| compound | space group | functional | result |
|---|---|---|---|
| Fe₂Mn | Cmcm, no. 63 | MEAM (force field) | bulk modulus B_0 150 GPa |
| Pd3Ag2 | P4/mmm | r2SCAN+SOC | calculated E_gap 0.00 eV |
| Ca₆GeO₂Si | P4/mmm, no. 123 | HSE06 hybrid DFT | enthalpy of formation -1.55 eV/atom |
| FeSn₂ | Fddd, no. 70 | r2SCAN meta-GGA | longitudinal wave speed c_L in a polycrystal 4.008 km s⁻¹; speed of sound (shear waves, polycrystal) 2.216 km s⁻¹; Debye characteristic temperature from elastic data 272.2 K |